Calculated properties

formula, case, theory, remark, result
"tetragonal P42/nmc HfO2 with Sc and V substituting 3.12% and 3.12% of the cations, respectively", "zero pressure, one Hf30ScVO64 SQS", PBEsol, the same calculation in r2SCAN+rVV10 missed its lab check, relative energy with respect to the ferroelectric Pca2_1 phase 43.3 meV per formula unit
m-HfO2, "Os-for-Hf substitution, charge +3, spin 1/2, about C1 symmetry, nucleus: Os with 7 O at 1.83 to 2.16 Å, part of the defect and with the most spin", HSE06, -, local spin population from Voronoi analysis 0.667 electrons; net s-electron spin within the atom's projector augmented-wave sphere 0.037 electrons; p-orbital spin population in the atom's PAW sphere 0.007 electrons; integrated d spin density inside the atomic PAW sphere 0.671 electrons; N_f↑ − N_f↓ in the atom's PAW sphere -0.010 electrons